Computed values

## 6H-Ba₃Ir₂CoO₉
PBE+U results
heat of formation: -2.08 eV atom⁻¹

## Ge2ZrTiO6 in Fm-3m
LDA results
remark: doubtful: it includes the strain energy of another functional's geometry
heat of formation: -2.30 eV atom⁻¹

## Ca4ZrO6 in R-3c
PBEsol results
heat of formation: -3.10 eV atom⁻¹

## orthorhombic HgCdSeTe in Pmm2, #25
PBEsol+D3(BJ) results
heat of formation: -0.21 eV atom⁻¹

## orthorhombic TiNbO₄ in Pmma, #51
PBEsol results
heat of formation: -2.79 eV atom⁻¹

## Y3Sc2AlN6 in Cm
MACE-MPA-0 (machine-learned potential) results
heat of formation: -1.60 eV atom⁻¹

## tetragonal WO3 in P4/ncc
r²SCAN results
remark: doubtful: it includes the strain energy of another functional's geometry
heat of formation: -2.26 eV atom⁻¹
measured: WO3 (monoclinic, P21/c): formation enthalpy -842.7 kJ/mol, or -2.184 eV/atom (298 K)

## trigonal W₂MoReS₈ in P3m1, #156
PBEsol results
remark: doubtful: it includes the strain energy of another functional's geometry
heat of formation: -0.85 eV atom⁻¹

## Zr3C2 in P63/mmc
vdW-DF-C09 results
remark: doubtful: it includes the strain energy of another functional's geometry
heat of formation: -0.83 eV atom⁻¹

## cubic Sr₂TiSnO₆ in Fm3̄m, #225
PBE results
remark: doubtful: it includes the strain energy of another functional's geometry
heat of formation: -2.67 eV atom⁻¹

## AlBNSb in P-6m2
PBE+D3(BJ) results
heat of formation: 0.33 eV atom⁻¹

## rhombohedral CoAsO₃ in R3c, #161
PBEsol results
heat of formation: -1.03 eV atom⁻¹